| crystal | symmetry | method | remark | ΔE relative to the I-4 configuration [meV per atom] |
|---|---|---|---|---|
| CdHgZn2S4 | Fmm2 | PBEsol+D3(BJ) | doubtful: it includes the strain energy of another functional's geometry | 12.69 |
| CdSnZn2Te4 | Ama2 | MN15 | doubtful: it includes the strain energy of another functional's geometry | -0.554 |